Computed values

* monoclinic ordered Ge0.625Si0.375 (No. 6), (001) biaxial strain, ε∥ = +3.6%, ε⊥ = 0: GFN1-xTB (tight binding) (remark: without LO-TO splitting) highest zone-center phonon 293 cm-1
* NbTi2Mo3 (Amm2): r2SCAN density of states within about 0.2 eV of the Fermi level 1.184 states/eV per atom, Drude plasma energy (mean over directions) 5.994 eV, resistivity times mean free path, ρλ (mean over directions) 6.456 10⁻¹⁶ Ω m²
* TiRuRhGe (F-43m): r2SCAN density of states within about 0.2 eV of the Fermi level 1.237 states/eV per atom, mean Fermi velocity 1.759 10⁵ m/s
* Ca2Co3Au (R-3m), -2% biaxial strain in the (10-10) plane: r2SCAN lowest optical phonon at the zone centre (negative if imaginary) 116.3 cm⁻¹
* HfWTi2Si4 (Pmm2): PBEsol lowest optical phonon at the zone centre (negative if imaginary) 69.11 cm⁻¹
* tetragonal ordered AlAs0.25Sb0.75 (No. 115), -1% axial strain in the [100] direction: PET-MAD-S 1.6 (machine-learned potential) volume 27.7 Å³/atom
* AgIr2CuAl4 (P4mm): r2SCAN resistivity at 300 K 14.2 μΩ cm
* rhombohedral ordered Sn0.1Ge0.3Si0.6 (No. 160): AM05 (remark: doubtful: the gap is so narrow that the bands may be crossed or inverted) computed smallest direct gap 0.180 eV
* tetragonal intermetallic Pt2Ag (No. 139): HISS volume 15.8 Å³/atom
* alpha-SnO (No. 129): LDA (remark: doubtful: the gap is so narrow that the bands may be crossed or inverted) computed smallest direct gap 1.940 eV [experimental value: smallest direct gap = 2.27 eV]
* Mn2FeCo3Si6 (C2/m): LDA (remark: doubtful: it includes the strain energy of another functional's geometry) energy of mixing from MnCoSi2 and FeCoSi2 in the P4/mmm structure -6.135 meV/atom
* trigonal calcium magnesium phosphide (CaMg5P4) (No. 164): PBEsol bulk modulus 62 GPa
* rhombohedral intermetallic Ta3Mo3Pt2 (No. 155): PET-MAD-S 1.6 (machine-learned potential) shear modulus (Hill average) 74.47 GPa, Young's modulus (Hill average) 198.4 GPa, highest zone-centre vibration of the computed cell 237.6 cm⁻¹, energy of mixing from Mo3Pt and Ta3Pt in the Pm-3n structure -78.03 meV/atom, Poisson's ratio (Hill average) 0.332, longitudinal speed of sound in a polycrystal 4.361 km/s
* La2NiIr (Cm): HSE12 volume 28.1 Å³/atom
* orthorhombic SiH3I (No. 36), at 4 gigapascals: r2SCAN+D3(BJ) (remark: without LO-TO splitting) highest zone-center phonon 2338 cm-1
* trigonal intermetallic Mg6Ir2Cu (No. 164): SCAN volume 16.1 Å³/atom
* monoclinic intermetallic Nb2PtCu (No. 12): vdW-DF2 volume 17.0 Å³/atom
* MoSi2-type Au2Al (I4/mmm), -1% biaxial strain in the (001) plane: HSE06 volume 16.3 Å³/atom
* LaCu2Zn2B (P4/mmm): PBEsol Poisson's ratio (Hill average) 0.324, longitudinal speed of sound in a polycrystal 4.741 km/s, transverse speed of sound in a polycrystal 2.417 km/s, elastic Debye temperature 324.5 K
* monoclinic chromium arsenide (CrAs2) (No. 12), +4.5% axial strain in the [001] direction: PBEsol density of states within about 0.2 eV of the Fermi level 0.367 states/eV per atom, energy relative to the unstrained cell 20.34 meV/atom, uniaxial stress, positive in tension 9.788 GPa
* hexagonal Zn3SiAl (No. 186): PET-OMat-S (machine-learned potential) (remark: doubtful: it relaxed to a cell whose proportions differ from the given one's by over 8%) elastic constant C11 84.69 GPa, elastic constant C12 86.40 GPa, elastic constant C13 53.00 GPa, elastic constant C33 92.95 GPa, elastic constant C44 6.66 GPa
* monoclinic Mg2Cd2Se3Te (No. 6): optB88-vdW formation energy -0.89 eV/atom
* tetragonal calcium titanium nickel arsenide (CaTiNiAs2) (No. 119): r2SCAN-L formation energy -0.89 eV/atom
* VSCl (C2/m): rVV10 density of states within about 0.2 eV of the Fermi level 0.566 states/eV per atom, spin polarisation near the Fermi level -26.90 %, shear modulus (Hill average) 18.99 GPa, Young's modulus (Hill average) 48.99 GPa, largest spin moment on one atom 0.391 μB, Poisson's ratio (Hill average) 0.290
* orthorhombic Zn2Cd3S2Te3 (No. 44): PBEsol formation energy -0.49 eV/atom
* rhombohedral Mg3Zn2Se2Te3 (No. 160): r2SCAN volume 28.9 Å³/atom
* monoclinic Be3Zn3TeSe5 (No. 8): PBEsol (remark: doubtful: it relaxed to a cell whose proportions differ from the given one's by over 8%) bulk modulus 67 GPa
* cubic IrPS (No. 198), +2.4% axial strain in the [001] direction: SevenNet-0 (machine-learned potential) lowest optical phonon at the zone centre (negative if imaginary) 72.42 cm⁻¹
* V3Al (P4/mmm), -1.6% biaxial strain in the (100) plane: HSE06 computed band gap 0.00 eV [experimental value: unstrained V3Al (A15, Pm-3n): band gap = 0 eV (a metal, no gap)]
* orthorhombic intermetallic Mo2AlRh (No. 65), lattice parameters set to Mo2IrRh values: MS-PBEl density of states within about 0.2 eV of the Fermi level 0.708 states/eV per atom, mean Fermi velocity 3.875 10⁵ m/s
* tetragonal intermetallic AuInSn2 (No. 123): LDA (remark: doubtful: it includes the strain energy of another functional's geometry) formation energy -0.04 eV/atom
* shirokshinite (KNaMg2Si4O10F2), -4.5% uniaxial deformation along [100], cell otherwise fixed: PET-MAD-S 1.6 (machine-learned potential) energy relative to the unstrained cell 17.80 meV/atom, uniaxial stress, positive in tension -10.41 GPa